Computed values

monoclinic ZrO2 [P21/c], N on O's site next to Nb on Zr's site, charge -1, spin 1/2, on the O site with 4 Zr at a mean 2.21 Å, about C1 symmetry, nucleus: Zr with 6 O at 2.07 to 2.31 Å and 1 N at 2.19 Å, 3.34 Å from the atom with the most spin by PBEsol on HSE06 geometries (remark: not checked against measurements) => quadrupole coupling eQVzz/h of ⁹¹Zr 30.7 MHz